Computed values

With vdW-DF-cx, we obtain for cubic Li4H3I (Pm-3m) a G_VRH of 18.76 GPa, a Young's modulus (Voigt–Reuss–Hill average) of 44.19 GPa, a highest Γ-point phonon frequency of the simulation cell of 619.8 cm^-1, a VRH Poisson's ratio of 0.177, a speed of sound (longitudinal, polycrystalline) of 4.907 km s⁻¹ and a S-wave velocity of the polycrystalline material of 3.073 km s⁻¹.